Task: estimate the r²SCAN result for BaAuIn2Al (I4mm).
Answer: reflection dip wavelength λ$_{dip}$ 500 nm and reflectance at the dip minimum 51 %

Q: What does r²SCAN give for Ba$_3$Ge$_4$Si$_2$ (C2/m)?
A: The DOS at E$_F$ is 0.37 per eV per atom.